Calculated properties

Mg3Si4O10F2 (Cc) by r2SCAN+rVV10 -> formation enthalpy -3.23 eV/atom
trirutile magnesium ditantalate by r2SCAN -> total magnetic moment per atom 0.00 Bohr magnetons per atom